Computed values

According to r²SCAN, tetragonal Ir2Rh4La (I4/mmm, no. 139) has a colour CIELAB (L*) of 84, a colour CIELAB (a*) of 1, a colour CIELAB (b*) of -1 and a colour CIELAB (C*) of 1.
According to r²SCAN, orthorhombic CuLaSi3 (Cmmm, no. 65) has a colour CIELAB (L*) of 79, a colour CIELAB (a*) of 1, a colour CIELAB (b*) of 2 and a colour CIELAB (C*) of 2.